{"formula": "Cd(IO3)2", "sg": "C2/c", "case": "gap: HSE06, wavelength: 589, thickness: 500", "xc": "r2SCAN+rVV10 with independent particles and HSE06's gap, at 589 nm", "index of refraction at λ = 589 nm (if hν is below the direct bandgap)": 2.19, "birefringence Δn at 589 nm for a photon energy below the direct gap": 0.240}
{"formula": "Ir2PaB2C", "sg": "I4/mmm, no. 139", "xc": "r2SCAN", "density ρ [g/cm³]": 14.38, "energy above the lowest-energy combination of other phases [meV per atom]": -34, "cohesive energy [eV/atom]": 7.42, "electronic density of states at the Fermi level N(EF) [per eV per atom]": 0.49}